First-principles data

When MoB (Cmcm) is measured, the band gap is 0 eV (β, metallic, no gap).
Task: estimate the r2SCAN meta-GGA result for beta-molybdenum monoboride (space group No. 63).
Answer: theoretical energy gap 0.0 eV

Q: What does HSE06 hybrid DFT give for ordered Ba0.5Sr2.5SiO5 (space group No. 42) (-1.2% biaxial strain in the (001) plane)?
A: The theoretical energy gap is 5.2 eV.

Q: What does HISS give for Ni2Cu (space group No. 164)?
A: The theoretical energy gap is 0.0 eV.

Task: estimate the DFT-LDA result for AuBiOTe (space group No. 129).
Answer: theoretical energy gap 0.0 eV

Q: What does HSE06 hybrid DFT give for BaSrAuP (space group F-43m)?
A: The theoretical energy gap is 1.0 eV.

Task: estimate the HISS+SOC result for Hf3Ru2Ir (space group P4/mmm).
Answer: theoretical energy gap 0.0 eV

Q: What does r²SCAN+D4 give for Sr6Ca2N4Se (space group No. 160) (-0.8% biaxial strain in the (0001) plane)?
A: The theoretical energy gap is 0.4 eV.

Task: estimate the r2SCAN meta-GGA result for PdGe (space group R-3m).
Answer: theoretical energy gap 0.0 eV

Task: estimate the DFT (PBEsol) result for Rb3K3Hg3Te2Se (space group No. 44) (at 2 GPa).
Answer: theoretical energy gap 1.9 eV

Q: What does DD-RSH-CAM give for Na3VS2Se2 (space group No. 35)?
A: The theoretical energy gap is 5.2 eV.

Task: estimate the N12 result for BaMg (space group No. 74).
Answer: theoretical energy gap 0.0 eV

Task: estimate the r²SCAN+rVV10 result for ordered PbSnSe1.5Te0.5 (space group No. 8).
Answer: theoretical energy gap 0.3 eV